Computed values

According to r2SCAN+rVV10, LuHf5CoTe2 (space group Amm2) has a total magnetic moment per atom of 0.0 μ_B/atom.